DFT results

With r2SCAN+U, we obtain for VTcF₆ [C2/m] a largest atom-resolved magnetic moment of 2.08 μB, a saturation magnetisation μ_0M_s of 0.00 T and a ferromagnetic stabilization energy relative to the lowest competing magnetic order of -167 meV per magnetic atom. Calculations on CeB₆ [Pm-3m] with r2SCAN yield a ρ of 4.84 g/cc, an energy relative to competing phases of -75 meV atom⁻¹ and an atomisation energy per atom of 6.46 eV atom⁻¹. In experiments on it, the density is 4.798 g/cm³ (X-ray density, nominal MB6, X-ray lattice constants).